At the DFT (r2SCAN) level, Mg14TiCu (P-6m2) shows a 3d-projected electron count per Ti site in the occupied bands of 3.3, an occupied Ti 3d band center relative to the Fermi level of -0.84 eV, a 3d-projected electron count per Cu site in the occupied bands of 9.9 and an occupied Cu 3d band center relative to the Fermi level of -2.80 eV.

At the DFT (r2SCAN) level, La₃ScSn₂ (Immm) shows a 5s-projected electron count per Sn site in the occupied bands of 1.4, an occupied Sn 5s band center relative to the Fermi level of -7.05 eV, a 5p-projected electron count per Sn site in the occupied bands of 3.1 and an occupied Sn 5p band center relative to the Fermi level of -1.69 eV.

According to DFT (r2SCAN), Ca₃GaIn₁₂ (P4/mmm) has a 5s-projected electron count per In site in the occupied bands of 1.3, an occupied In 5s band center relative to the Fermi level of -4.96 eV, a 5p-projected electron count per In site in the occupied bands of 2.0, an occupied In 5p band center relative to the Fermi level of -2.96 eV, a 4s-projected electron count per Ga site in the occupied bands of 1.5 and an occupied Ga 4s band center relative to the Fermi level of -4.74 eV.

At the DFT (r2SCAN) level, Mg3ZnGa3Ge2 (P-62m) shows a 3d-projected electron count per Zn site in the occupied bands of 9.9, an occupied Zn 3d band center relative to the Fermi level of -8.04 eV, a 4s-projected electron count per Ga site in the occupied bands of 1.4, an occupied Ga 4s band center relative to the Fermi level of -6.46 eV, a 4p-projected electron count per Ga site in the occupied bands of 2.6 and an occupied Ga 4p band center relative to the Fermi level of -4.18 eV.

At the DFT (r2SCAN) level, Y5Co2Ag2 (P-1) shows a 4d-projected electron count per Y site in the occupied bands of 2.1, an occupied Y 4d band center relative to the Fermi level of -1.60 eV, a 3d-projected electron count per Co site in the occupied bands of 7.9, an occupied Co 3d band center relative to the Fermi level of -1.89 eV, a 4d-projected electron count per Ag site in the occupied bands of 9.7 and an occupied Ag 4d band center relative to the Fermi level of -5.26 eV.

At the r²SCAN+rVV10 level, K3La3ZrS8 (R-3m) shows a 3p-projected electron count per K site in the occupied bands of 6.0, a centroid of the occupied K 3p PDOS (E_VBM = 0) of -12.44 eV, a 5d-projected electron count per La site in the occupied bands of 1.7, a 4f-projected electron count per La site in the occupied bands of 0.2, a centroid of the occupied La 4f PDOS (E_VBM = 0) of -0.70 eV and a 4d-projected electron count per Zr site in the occupied bands of 2.5.

At the DFT (r2SCAN) level, Mg3RhAu2Ga3 (P-62m) shows a 4d-projected electron count per Rh site in the occupied bands of 8.5, an occupied Rh 4d band center relative to the Fermi level of -2.77 eV, a 5d-projected electron count per Au site in the occupied bands of 9.7, an occupied Au 5d band center relative to the Fermi level of -5.38 eV, a 4s-projected electron count per Ga site in the occupied bands of 1.4 and an occupied Ga 4s band center relative to the Fermi level of -6.58 eV.

According to DFT (r2SCAN), Ga₈In₃Sr₃ (Immm) has a 5s-projected electron count per In site in the occupied bands of 1.2, an occupied In 5s band center relative to the Fermi level of -5.12 eV, a 5p-projected electron count per In site in the occupied bands of 2.0, an occupied In 5p band center relative to the Fermi level of -3.13 eV, a 4s-projected electron count per Ga site in the occupied bands of 1.2 and an occupied Ga 4s band center relative to the Fermi level of -6.31 eV.

According to r²SCAN+rVV10, As₃PtSr₂ (Fmmm) has a 5d-projected electron count per Pt site in the occupied bands of 9.2, an occupied Pt 5d band center relative to the Fermi level of -3.38 eV, a 4s-projected electron count per As site in the occupied bands of 1.7, an occupied As 4s band center relative to the Fermi level of -11.15 eV, a 4p-projected electron count per As site in the occupied bands of 3.9 and an occupied As 4p band center relative to the Fermi level of -3.25 eV.

At the r²SCAN+rVV10 level, C₆H₆AgClN₄O₄ (P-1) shows a 2p-projected electron count per N site in the occupied bands of 3.4, a centroid of the occupied N 2p PDOS (E_VBM = 0) of -5.91 eV, a 1s-projected electron count per H site in the occupied bands of 0.6, a centroid of the occupied H 1s PDOS (E_VBM = 0) of -7.74 eV, a 3p-projected electron count per Cl site in the occupied bands of 1.4 and a centroid of the occupied Cl 3p PDOS (E_VBM = 0) of -8.83 eV.

According to r²SCAN+U, Tl₂Fe(SO₄)₂·6H₂O (P2₁/c) has a 1s-projected electron count per H site in the occupied bands of 0.4, a centroid of the occupied H 1s PDOS (E_VBM = 0) of -8.85 eV, a 3p-projected electron count per S site in the occupied bands of 1.2, a centroid of the occupied S 3p PDOS (E_VBM = 0) of -7.65 eV, a 2p-projected electron count per O site in the occupied bands of 5.0 and a centroid of the occupied O 2p PDOS (E_VBM = 0) of -5.03 eV.

At the DFT (r2SCAN) level, O₁₁PbTa₄ (R32) shows a 2p-projected electron count per O site in the occupied bands of 4.9 and a centroid of the occupied O 2p PDOS (E_VBM = 0) of -2.49 eV.